First-principles data

- InGaZnO₄ with an amorphous structure, In atom (bonded to 5 O and 1 H; to 5 O without the defect; 1.97 Å from the defect) at interstitial H (charge -1; as H on metal; nearest metals Ga at 1.8 Å, In at 2.0 Å, Ga at 2.9 Å, In at 2.9 Å and In at 3.0 Å): DFT (r2SCAN) (remark: such values missed their lab check, which had only other elements; a learned potential made the glass; usually not the lowest form at this charge) quadrupole coupling constant C_Q of ¹¹⁵In -223 MHz, EFG asymmetry parameter η 0.43